First-principles data

- 4H-SiC (space group P63mc), Mn on Si's site, 4H polytype, charge -2, spin 5/2, on the hexagonal site of Si, about C3v symmetry, nucleus: C with 3 Si at 1.81 to 1.82 Å and 1 Mn at 2.07 Å, 2.07 Å from the atom with the most spin: PBEsol on HSE06 geometries ¹³C isotropic hyperfine parameter a$_{iso}$ -3.73 MHz, anisotropic ¹³C HFC A$_{aniso}$ (A∥ = A$_{iso}$ + 2A_aniso) 1.12 MHz, spin density integrated over the atom's Voronoi cell 0.071 electrons